- interstitial H in amorphous InGaZnO4 of low density (5.24 g/cm³), mean over sites: HSE06 (remark: a learned potential made the glass; probably too shallow; leaves out levels buried in the valence band, so may be too shallow) filled Kohn-Sham level of H relative to the conduction band minimum (charge -1) -2.08 eV